DFT results

In5Ga3Se5S3 in P3m1, Sb substituting for S (site 1 of 3), 1 in 9
functional: rVV10
remark: doubtful
ΔE_sub: 1.42 eV

Mn5Fe2Ni3 in P4/mmm
functional: DFT (PBEsol)
total magnetic moment per atom: 1.90 μ_B/atom